Simulation summary

At the DFT (r2SCAN) level, an interstitial H atom complexed with a Cl-for-Se substitution in 2H-tungsten(IV) selenide [P6_3/mmc] (2H polytype, at the measured lattice, charge 0, Cs symmetry, atom: the defect's Cl, with 1 H, 2 W and 2 Se as neighbours) shows a largest principal self-force constant with all other atoms frozen of 9.37 eV/Å², a self-force constant along the middle principal axis with the rest of the lattice frozen of 7.44 eV/Å² and a smallest eigenvalue of the on-site force-constant matrix with all other atoms held fixed of 7.17 eV/Å².

According to DD-PBE0 on HSE06 geometries, an interstitial Cu atom complexed with a Ca-for-Hf substitution in monoclinic hafnium(IV) oxide [P2_1/c] (0 charge state, S = 1/2, symmetry close to C1) has a sum of Ca atomic spin populations of 0.00 electrons, a sum of Cu atomic spin populations of 0.64 electrons, a sum of Hf atomic spin populations of 0.00 electrons and a sum of O atomic spin populations of 0.37 electrons.

At the hybrid DFT (HSE06) level, Re on Ga's site in β-Ga2O3 [C2/m] (charge +2, spin 1, on the Ga site with 6 O at a mean 2.00 Å, about C1 symmetry, nucleus: Ga with 6 O at 1.90 to 2.18 Å, 3.14 Å from the atom with the most spin) shows a C_Q(⁶⁹Ga) of 12.4 MHz, an asymmetry parameter η of 0.71, a Voronoi spin population of the atom of 0.011 electrons, a N_s↑ − N_s↓ in the atom's PAW sphere of 0.007 electrons, a net p-electron spin within the atom's projector augmented-wave sphere of 0.005 electrons and a d-projected spin magnetization within the atom's PAW sphere of 0.001 electrons.

According to DFT-PBEsol, the band of the antisymmetric C-H stretch of CH3 bonded to Al (2 modes per cell) at the reacting site before the step O-AlMe(OiPr)* + H2O → O-Al(OH)(OiPr)* + CH4 (earlier: AlMe2(OiPr) monomer binds at O-H and loses Me as CH4) on amorphous InGaZnO4 with 6.9 OH/nm² (1.2 nm² surface cell) (remark: one small patch, and a learned potential made the glass) has a mean bond length ⟨r⟩ of the stretching bonds of 1.104 angstrom.

According to r2SCAN ΔSCF on r2SCAN+rVV10 geometries, an O atom (in a molecule with no bond to the surface; bonded to C; one of 6 alike) of intact adsorbed dicobalt hexacarbonyl tert-butylacetylene on amorphous SiO2 with 4.1 OH groups/nm² (θ = 0.69 nm⁻²) (remark: not checked against measurements; one small patch, and a learned potential made the glass; the surface is metastable, as it has a lower form) has an initial-state part of the O 1s shift (relative to O bonded to C in gaseous CCTBA) of 0.00 eV.

According to DFT (r2SCAN), an In atom (bonded to 6 O; 3.67 Å from the defect) at interstitial H (charge +1; as a hydroxyl; nearest metals Ga at 2.4 Å, In at 2.6 Å, Ga at 2.7 Å, Ga at 2.9 Å and Ga at 3.0 Å) in amorphous indium gallium oxide with an atomic In:Ga ratio of 1:5 (remark: such values missed their lab check, which had only other elements; a learned potential made the glass) has an indium-115 quadrupolar coupling C_Q of 248 MHz and an electric field gradient asymmetry parameter of 0.82.

At the LAK on r2SCAN geometries level, a Ga atom (bonded to 5 O; 3.92 Å from the defect) at an O vacancy holding one H (charge +1; as H on metal; the missing O was bonded to 1 In and 2 Ga; nearest metals Ga at 1.9 Å, In at 2.1 Å, Ga at 2.4 Å, Zn at 2.8 Å and In at 3.6 Å) in amorphous In-Ga-Zn oxide (In:Ga:Zn = 1:2:1) (remark: such values missed their lab check; a learned potential made the glass) shows a ⁷¹Ga quadrupolar coupling constant C_Q of 19.9 MHz.

At the RPBE level, an isolated Na atom on TiN(111) precovered with 1 ML of NH at the next-layer N positions (remark: the same calculation in r2SCAN+rVV10 missed its lab check on metal adatoms; an idealized termination) shows an E_b of the adatom relative to the free atom (negative = bound) of -0.792 eV.

According to r2SCAN on HSE06 geometries, an interstitial Pt atom in α-aluminum(III) oxide (charge -1, spin 1/2, about C1 symmetry, nucleus: O with 3 Al at 1.78 to 1.89 Å and 1 Pt at 2.24 Å, 2.24 Å from the atom with the most spin) (remark: this charge is never the stable one) has a ¹⁷O quadrupole coupling constant of -1.45 MHz and a Voronoi spin population of the atom of 0.109 electrons.

At the DFT (r2SCAN) level, He interstitial at the C-core 90° basal Shockley partial dislocation in carborundum [P6_3mc] (4H polytype, Burgers vector 1/3⟨1-100⟩, line along ⟨11-20⟩, glide plane (0001), core structure: glide set, with the double-period reconstruction, one defect per 12.3 Å of line) (remark: this method missed its lab check in Si) shows an E_b to the dislocation (q = 0, E_b > 0 attractive) of 0.63 eV.

According to DFT (r2SCAN), an In atom (bonded to 6 O at 2.13 to 2.32 Å) in amorphous indium zinc oxide with an atomic In:Zn ratio of 1:1 (quenched, defect-free, sample ID 6) (remark: such values missed their lab check, which had only other elements; a learned potential made the glass) has an indium-115 quadrupolar coupling C_Q of 213 MHz and an electric field gradient asymmetry parameter of 0.42.

At the transition-state theory on HSE06-D3(BJ)//r2SCAN+rVV10 with a ωB97M-V cluster correction level, the reaction Ga(CH3)2* + H* → GaCH3* + CH4(g) (elimination from an adsorbed fragment; the group's CH3 leaves with the other site's H, and its Ga atom bonds to that site) at neighbouring atoms of two dimers in one row (Si-Ga(CH3)2 and Si-H) on otherwise passivated Si(001)-(2×1):H surface (cell area 2.36 nm²) (remark: not checked against measurements) shows a decadic logarithm of the unimolecular rate constant in s⁻¹ for barrier crossing at 400 °C of -4.0, a decadic logarithm of the unimolecular rate constant in s⁻¹ for barrier crossing at 600 °C of -0.3, a decadic logarithm of the unimolecular rate constant in s⁻¹ for barrier crossing at 800 °C of 2.1 and a decadic logarithm of the unimolecular rate constant in s⁻¹ for barrier crossing at 1000 °C of 3.7.